{"formula": "Rb3TeF", "sg": "Pm-3m, no. 221", "xc": "PET-MAD-S 1.6+D3(BJ) (machine-learned potential)", "shear modulus (VRH average) [GPa]": 13.25, "VRH-averaged elastic modulus E [GPa]": 33.10, "elastic stiffness c11 [GPa]": 46.48, "elastic stiffness c12 [GPa]": 9.77, "elastic stiffness c44 [GPa]": 10.62, "ν_VRH": 0.249}
{"formula": "Ag2Cu3", "sg": "P4/mmm, no. 123", "xc": "PET-OMAD-S (machine-learned potential)", "shear modulus (VRH average) [GPa]": 37.34, "VRH-averaged elastic modulus E [GPa]": 102.5, "elastic stiffness c11 [GPa]": 175.1, "elastic stiffness c12 [GPa]": 100.3, "elastic stiffness c13 [GPa]": 127.3, "elastic stiffness c33 [GPa]": 142.8}
{"formula": "AcBr2I", "sg": "Cmcm, no. 63", "xc": "MACE-MPA-0 (machine-learned potential)", "shear modulus (VRH average) [GPa]": 11.62, "VRH-averaged elastic modulus E [GPa]": 29.21, "ν_VRH": 0.256, "polycrystalline longitudinal elastic wave velocity v_l [km s⁻¹]": 2.427, "polycrystalline transverse sound velocity [km s⁻¹]": 1.390, "θ_D^el [K]": 139.9}
{"formula": "ZrTa5Ru8Ga2", "sg": "P2/m", "xc": "PET-MAD-S 1.6 (machine-learned potential)", "shear modulus (VRH average) [GPa]": 63.87, "VRH-averaged elastic modulus E [GPa]": 171.6, "maximum zone-centre vibrational frequency of the computational cell [cm-1]": 216.5, "ν_VRH": 0.344, "polycrystalline longitudinal elastic wave velocity v_l [km s⁻¹]": 4.547, "polycrystalline transverse sound velocity [km s⁻¹]": 2.219}
{"formula": "Pt3B2", "sg": "R-3c", "xc": "PET-OMAD-S (machine-learned potential)", "shear modulus (VRH average) [GPa]": 83.46, "VRH-averaged elastic modulus E [GPa]": 225.9, "elastic stiffness c11 [GPa]": 365.1, "elastic stiffness c12 [GPa]": 216.2, "elastic stiffness c13 [GPa]": 218.5, "elastic stiffness c33 [GPa]": 289.7}
{"formula": "Na2In2AsP", "sg": "P-1, no. 2", "xc": "SevenNet-l3i5 (machine-learned potential)", "shear modulus (VRH average) [GPa]": 10.69, "VRH-averaged elastic modulus E [GPa]": 27.94, "maximum zone-centre vibrational frequency of the computational cell [cm-1]": 236.2, "mixing enthalpy with respect to C2/m NaInP and C2/m NaInAs [meV/atom]": -3.023, "ν_VRH": 0.307, "polycrystalline longitudinal elastic wave velocity v_l [km s⁻¹]": 3.140}
{"formula": "Ba6Au3SbAs2", "sg": "Immm, no. 71", "xc": "PBE0-1/3", "shear modulus (VRH average) [GPa]": 22.23, "VRH-averaged elastic modulus E [GPa]": 55.30, "maximum zone-centre vibrational frequency of the computational cell [cm-1]": 114.4, "mixing enthalpy with respect to Fm-3m Ba2AuSb and Fm-3m Ba2AuAs [meV/atom]": 0.758, "ν_VRH": 0.244, "polycrystalline longitudinal elastic wave velocity v_l [km s⁻¹]": 3.043}
{"formula": "FeCoPtNi", "sg": "R3m, no. 160", "xc": "EAM (force field)", "remark": "doubtful: the cell is unstable against strain in DFT", "shear modulus (VRH average) [GPa]": 49.72, "VRH-averaged elastic modulus E [GPa]": 136.2, "elastic stiffness c11 [GPa]": 272.4, "elastic stiffness c12 [GPa]": 143.1, "elastic stiffness c13 [GPa]": 113.5, "elastic stiffness c33 [GPa]": 278.1}
{"formula": "CrPdAgAu", "sg": "Pmmm, no. 47", "xc": "SevenNet-l3i5 (machine-learned potential)", "shear modulus (VRH average) [GPa]": 36.88, "VRH-averaged elastic modulus E [GPa]": 100.6, "mixing enthalpy with respect to P4/mmm CrPdAu2 and P4/mmm CrPdAg2 [meV/atom]": -19.87, "ν_VRH": 0.364, "polycrystalline longitudinal elastic wave velocity v_l [km s⁻¹]": 3.887, "polycrystalline transverse sound velocity [km s⁻¹]": 1.798}
{"formula": "TiCoAl", "sg": "I4mm", "xc": "EAM (force field)", "remark": "doubtful: it relaxed to a cell whose proportions differ from the given one's by over 8%", "shear modulus (VRH average) [GPa]": 42.61, "VRH-averaged elastic modulus E [GPa]": 112.6, "elastic stiffness c11 [GPa]": 178.9, "elastic stiffness c12 [GPa]": 57.78, "elastic stiffness c13 [GPa]": 90.46, "elastic stiffness c33 [GPa]": 117.6}
{"formula": "SrPb2Se3", "sg": "Immm, no. 71", "xc": "r2SCAN", "shear modulus (VRH average) [GPa]": 27.49, "VRH-averaged elastic modulus E [GPa]": 69.53, "ν_VRH": 0.265, "polycrystalline longitudinal elastic wave velocity v_l [km s⁻¹]": 3.553, "polycrystalline transverse sound velocity [km s⁻¹]": 2.010, "θ_D^el [K]": 214.1}
{"formula": "Nb4VMn5", "sg": "P4/mmm", "xc": "PET-OMat-S (machine-learned potential)", "shear modulus (VRH average) [GPa]": 87.94, "VRH-averaged elastic modulus E [GPa]": 231.1, "elastic stiffness c11 [GPa]": 387.3, "elastic stiffness c12 [GPa]": 115.2, "elastic stiffness c13 [GPa]": 118.3, "elastic stiffness c33 [GPa]": 385.2}